Calculated properties

Q: What does AM05 give for a neutral Vac_Rh center in orthorhombic AgRhGeS₄ [Imma] (supercell of 28 atoms) (remark: doubtful)?
A: The net spin moment of the cell is 0.090 μB and the largest spin moment on one atom is 0.009 μB.

Task: estimate the LDA result for a C_Se center in zincblende BeSe (1 in every 27 substituted) (remark: doubtful).
Answer: net spin moment of the cell 0.000 μB

Q: What does r2SCAN give for K substituting for Ra in Ra2YOsO6 [Fm-3m] (1 in 8) (remark: not the ground state)?
A: The net spin moment of the cell is 11 μB and the largest spin moment on one atom is 1.458 μB.

Task: estimate the mBEEF result for a neutral Vac_Br center (site 1 of 2) in tetragonal Cs₂AsBr₅ [I4mm] (supercell of 32 atoms).
Answer: net spin moment of the cell 1 μB and largest spin moment on one atom 0.428 μB